DFT results

compound	symmetry	system	functional	remark	result
dimagnesium silicide	Fm-3m	ε = +2.4% along [111], all other strain components zero	PBEsol+D3(BJ)	-	strain energy 4.983 meV per atom; longitudinal stress in uniaxial tension (+) or compression (−) 2.868 GPa
Ba<sub>2</sub>TiSnO<sub>6</sub>	Fm-3m	(001) in-plane biaxial strain of -2.25%, no out-of-plane cell relaxation	AM05	-	strain energy 17.52 meV per atom; direction-averaged in-plane stress σ<sub>ip</sub> (positive for tension) -9.909 GPa
Ti3Co2Cu	P4/mmm	+2.25% shear strain between [001] and [100]	EAM (force field)	-	strain energy 1.993 meV per atom; τ<sub>shear</sub> 1.976 GPa
Fe<sub>5</sub>Pt<sub>4</sub>Ni	P4/mmm	ε = +1.5% along [001], all other strain components zero	PBEsol	doubtful	strain energy 2.902 meV per atom
Sr4ZnCdSi4O2S12	P-4	+3% uniaxial strain along [100], other dimensions held	r2SCAN	-	strain energy 5.213 meV per atom; longitudinal stress in uniaxial tension (+) or compression (−) 2.380 GPa
Ca3SiO	Imma	-4.5% biaxial strain in the (010) plane, other dimensions held	MACE-MPA-0 (machine-learned potential)	-	strain energy 44.13 meV per atom; direction-averaged in-plane stress σ<sub>ip</sub> (positive for tension) -8.207 GPa
HTT La<sub>2</sub>NiO<sub>4</sub>	-	+3% [001] uniaxial strain	r2SCAN	not the ground state; doubtful: two programs disagree under PBEsol	strain energy 7.670 meV per atom
antiperovskite Ca3SnO	Pm-3m	-0.75% biaxial strain in the (110) plane	r2SCAN	-	strain energy 1.350 meV per atom; direction-averaged in-plane stress σ<sub>ip</sub> (positive for tension) -1.135 GPa